Computed values

According to r²SCAN+U, nickel(II) metavanadate (No. 38) has a mean atoms-in-molecules (AIM) charge on Ni of 1.44 e, a mean atoms-in-molecules (AIM) charge on V of 2.31 e and a mean atoms-in-molecules (AIM) charge on O of -1.01 e.
At the r²SCAN+rVV10 level, Y7SbP5 (No. 63) shows a mean atoms-in-molecules (AIM) charge on Y of 1.69 e, a mean atoms-in-molecules (AIM) charge on Sb of -1.94 e and a mean atoms-in-molecules (AIM) charge on P of -1.98 e.
According to r2SCAN, Cr6MnFe (P4/mmm) has a mean atoms-in-molecules (AIM) charge on Cr of 0.12 e, a mean atoms-in-molecules (AIM) charge on Mn of -0.11 e and a mean atoms-in-molecules (AIM) charge on Fe of -0.61 e.
At the r2SCAN level, MnNiSi (P-62m) shows a mean atoms-in-molecules (AIM) charge on Mn of 0.70 e, a mean atoms-in-molecules (AIM) charge on Ni of -0.56 e and a mean atoms-in-molecules (AIM) charge on Si of -0.14 e.